r2SCAN+U predicts that LiO6SV (space group Pna2_1) (remark: the crystal is unstable) has an oxidation limit against Li of 3.88 V and a reduction limit against Li of 6.40 V.
r²SCAN gives Li2MgO4Ti (space group I-4m2) (remark: the crystal is unstable) an oxidation limit against Li of 3.37 V, a reduction limit against Li of 0.86 V and a width of the voltage window against Li of 2.51 V.
r2SCAN+U predicts that LiV2O5 (space group Pmn21) (remark: the crystal is unstable) has an oxidation limit against Li of 3.21 V and a reduction limit against Li of 3.27 V.